With DFT-PBEsol, we obtain for HfTi₃Si₂Ge₂ (Pm) (+2% uniaxial strain along [100], other dimensions held) a DOS near EF (about ±0.2 eV) of 0.295 states/eV per atom, an E(ε) − E(0) of 4.832 meV per atom and a uniaxial stress σ (positive in tension) of 5.472 GPa. Calculations on InGaN₂ (P3m1) (+2% biaxial strain in the (0001) plane) with DFT-PBEsol yield a frequency of the lowest Γ-point optical mode (negative values denote imaginary frequencies) of 108.8 cm^-1.